Computed values

crystal  space group  method  share of In s in the conduction edge [%]
InAlO₃  No. 194  r2SCAN  40.1